Computed values

ordered Ga0.5Al0.5N (P3m1) by PET-OMat-S (machine-learned potential) → energy relative to the P-4m2 structure -6.04 meV/atom